First-principles data

According to r2SCAN, Y$_{3}$Ag$_{2}$Zn$_{7}$ in R-3m, rhombohedral has a spectral position of the reflectivity minimum of 440 nm and a R$_{min}$ at the reflectivity dip of 33 %. At the r2SCAN level, SrIrSn$_{2}$Ge in I4mm, tetragonal shows a spectral position of the reflectivity minimum of 500 nm and a R$_{min}$ at the reflectivity dip of 49 %.